Calculated properties

r²SCAN gives tetragonal (P42/nmc) HfO2 with Y on 6.25% of the cation sites and W on 3.12% of the cation sites (stress-free, one quasi-random Hf29Y2WO64 cell) (remark: the same calculation in r2SCAN+rVV10 missed its lab check) an energy relative to the polar Pca21 phase of 49.4 meV per formula unit.